When C₂₂H₁₂Se₄ in P1̄, #2 (using the C₂₂H₁₂S₄ cell parameters) is calculated with r2SCAN+rVV10, the harmonic mean of the directional hole effective masses is 1.866 mₑ.
We ran TASK on PTlF₆ in R3̄, #148 and found that its harmonic mean of the directional hole effective masses is 5.175 mₑ.